Crystal & Case & Functional & Remark & Stable charge across the gap of In0.5Ga0.5As [e] \\
\hline
Si on As's site with added H near the interface of Al2O3 on As-terminated In0.5Ga0.5As(001) & in the In$_{0.5}$Ga$_{0.5}$As, 3.8 Å away from interface 1 with Al$_{2}$O$_{3}$, top (001) face, arsenic termination & HISS & one site in one model; shallow levels aren't counted & 0.00 \\